First-principles data

HSE06 run on Ga1 In5 P2 Sb4 (Pmm2, no. 25), Cd incorporated on the In sublattice (site 4 of 5), 1/10 substitution (remark: doubtful) finished: total spin magnetic moment of the cell = 0.252 μ_B, maximum local spin moment = 0.108 μ_B
PBEsol run on delafossite CuGaO2 (R-3m, no. 166), Mn incorporated on the Cu sublattice, doped with 7.69% manganese finished: total spin magnetic moment of the cell = 4.074 μ_B, maximum local spin moment = 3.444 μ_B
MS0 run on sillimanite (Al2SiO5) (Pnma, no. 62), Zn incorporated on the Si sublattice, 1/4 substitution finished: total spin magnetic moment of the cell = 2 μ_B, maximum local spin moment = 0.712 μ_B
EV93 run on Hf3 S1 Se7 Sn1 (P3m1, no. 156), neutral vacancy on the Se sublattice (site 3 of 7), cell size N_atoms = 36 (remark: doubtful: the moment doesn't fit the electron count, so bands are partly filled on this k-mesh) finished: total spin magnetic moment of the cell = 1.855 μ_B, maximum local spin moment = 0.385 μ_B
r2SCAN+D3(BJ) run on Au1 Ba2 N1 (R-3m, no. 166), Ge incorporated on the N sublattice, 1/13 substitution finished: total spin magnetic moment of the cell = 1 μ_B, maximum local spin moment = 0.456 μ_B
LDA run on SrMg2H6 (P-31m), Au substituting for Mg, 1 in 6 finished: total spin magnetic moment of the cell = 0.936 μ_B, maximum local spin moment = 0.208 μ_B
mTASK run on Ga6 N5 P1 (R3, no. 146), neutral vacancy on the N sublattice (site 3 of 3), cell size N_atoms = 24 finished: total spin magnetic moment of the cell = 1 μ_B, maximum local spin moment = 0.286 μ_B
r2SCAN run on Rb3PtH5 (P4/mbm), neutral H vacancy (6-fold site), 36-atom cell finished: total spin magnetic moment of the cell = 1 μ_B, maximum local spin moment = 0.021 μ_B
TM run on NaGaGeO4 (I-4), Sn substituting for Ga, 1 in 5 finished: total spin magnetic moment of the cell = 0.926 μ_B, maximum local spin moment = 0.187 μ_B
LDA run on orthorhombic CaTiO3, Bi incorporated on the Ca sublattice, doped with 25% bismuth (remark: doubtful) finished: total spin magnetic moment of the cell = 0.000 μ_B, maximum local spin moment = 0.000 μ_B
r2SCAN run on Cu1 K1 Mg1 S2 (P-1, no. 2), As incorporated on the S sublattice, 1/12 substitution finished: total spin magnetic moment of the cell = 1 μ_B, maximum local spin moment = 0.220 μ_B
HSE06 run on CrNi14Cu (P4/mmm), neutral Ni vacancy (site 1 of 5), 32-atom cell (remark: doubtful: the cells may be in different spin or electronic states, so their differences needn't come from the stated change) finished: total spin magnetic moment of the cell = 28.97 μ_B, maximum local spin moment = 3.266 μ_B
optPBE-vdW run on In4 S1 Se2 Te1 (Pm, no. 6), Pb incorporated on the In sublattice (site 4 of 8), 1/16 substitution (remark: doubtful: the moment doesn't fit the electron count, so bands are partly filled on this k-mesh) finished: total spin magnetic moment of the cell = 0.592 μ_B, maximum local spin moment = 0.084 μ_B
r2SCAN+D3(BJ) run on Cu1 O4 W1 (P2_1/c, no. 14), Nb incorporated on the W sublattice, 1/4 substitution (remark: not the ground state) finished: total spin magnetic moment of the cell = 4.994 μ_B, maximum local spin moment = 0.932 μ_B
r2SCAN run on PdCuGaO4 (Imma), neutral Ga-on-Cu antisite, 28-atom cell (remark: doubtful: the moment doesn't fit the electron count, so bands are partly filled on this k-mesh) finished: total spin magnetic moment of the cell = 1.886 μ_B, maximum local spin moment = 0.449 μ_B
r2SCAN+D3(BJ) run on C4 Ca1 O4 (I4_1/amd, no. 141), neutral vacancy on the C sublattice (2-fold site), cell size N_atoms = 36 finished: total spin magnetic moment of the cell = 2 μ_B, maximum local spin moment = 0.688 μ_B
TM run on As6 Ga1 In6 N1 (P1, no. 1), neutral As-on-In antisite defect (site 3 of 6), cell size N_atoms = 42 (remark: doubtful) finished: total spin magnetic moment of the cell = 0.222 μ_B, maximum local spin moment = 0.033 μ_B
LDA run on β-GaSe (P63/mmc), Rh substituting for Se, 1 in 16 (remark: doubtful) finished: total spin magnetic moment of the cell = 0.001 μ_B, maximum local spin moment = 0.000 μ_B
SOGGA run on alpha-PbO2, Er incorporated on the Pb sublattice, 1/16 substitution finished: total spin magnetic moment of the cell = 4.076 μ_B, maximum local spin moment = 3.039 μ_B
r2SCAN run on LaAgSeTe (R-3m), Bi substituting for Se, 1 in 8 finished: total spin magnetic moment of the cell = 1 μ_B, maximum local spin moment = 0.311 μ_B
r2SCAN run on K2ThF6 (P-62m), neutral K vacancy, 27-atom cell finished: total spin magnetic moment of the cell = 1 μ_B, maximum local spin moment = 0.173 μ_B
r2SCAN run on Hf1 O6 V2 (C2/m, no. 12), Fe incorporated on the vanadium sublattice, 1/6 substitution finished: total spin magnetic moment of the cell = 9 μ_B, maximum local spin moment = 3.792 μ_B
AK13 run on Al1 Co1 Mn2 (F-43m, no. 216), W incorporated on the Mn sublattice (next to 4 Co and 4 Mn), 1/16 substitution (remark: doubtful) finished: total spin magnetic moment of the cell = 63 μ_B, maximum local spin moment = 3.808 μ_B
PBEsol+U run on KCr3O8 (P-1), neutral Cr vacancy (4-fold site), 36-atom cell (remark: doubtful) finished: total spin magnetic moment of the cell = 5 μ_B, maximum local spin moment = 2.868 μ_B
mTASK run on Cd1 Cr1 F6 (R-3, no. 148), Ag incorporated on the Cd sublattice, 1/4 substitution finished: total spin magnetic moment of the cell = 7 μ_B, maximum local spin moment = 2.137 μ_B
r2SCAN run on Ge3 O8 Sn1 (C2, no. 5), Sb incorporated on the Ge sublattice (site 2 of 2), 1/6 substitution finished: total spin magnetic moment of the cell = 1 μ_B, maximum local spin moment = 0.224 μ_B
r2SCAN run on Ag1 Cr1 Se3 Sr1 (P2_1/m, no. 11), neutral vacancy on the Sr sublattice, cell size N_atoms = 24 (remark: doubtful: the moment doesn't fit the electron count, so bands are partly filled on this k-mesh) finished: total spin magnetic moment of the cell = 10.75 μ_B, maximum local spin moment = 3.123 μ_B
HSE06 run on Ba2 Fe1 O6 Ta1 (P4/mmm, no. 123), neutral vacancy on the O sublattice (next to 1 Fe and 1 Ta), cell size N_atoms = 30 (remark: not the ground state) finished: total spin magnetic moment of the cell = 13.22 μ_B, maximum local spin moment = 4.051 μ_B
LDA run on 2H-WTe2, Pb incorporated on the W sublattice, 1/8 substitution (remark: doubtful) finished: total spin magnetic moment of the cell = 0.366 μ_B, maximum local spin moment = 0.070 μ_B
r2SCAN+rVV10 run on Co1 O6 Pb2 W1 (C2/m, no. 12), vanadium incorporated on the W sublattice, 1/4 substitution (remark: not the ground state) finished: total spin magnetic moment of the cell = 13 μ_B, maximum local spin moment = 2.793 μ_B
vdW-DF2 run on La2 O4 Sr1 (Fd-3m, no. 227), Hf incorporated on the La sublattice, 1/8 substitution (remark: doubtful: the moment doesn't fit the electron count, so bands are partly filled on this k-mesh) finished: total spin magnetic moment of the cell = 0.761 μ_B, maximum local spin moment = 0.115 μ_B
r2SCAN run on Ni2SiO4 spinel, Ca incorporated on the Ni sublattice, 1/16 substitution finished: total spin magnetic moment of the cell = 30 μ_B, maximum local spin moment = 1.685 μ_B